{"formula": "ordered InSe₀.₅S₀.₅", "sg": "Cm, no. 8", "xc": "rev-vdW-DF2", "K0 [GPa]": 31}
{"formula": "GaP", "sg": "Pa-3", "experiment": "GaP (F-43m): bulk modulus = 89.3 GPa", "xc": "GFN1-xTB (tight binding)", "K0 [GPa]": 64}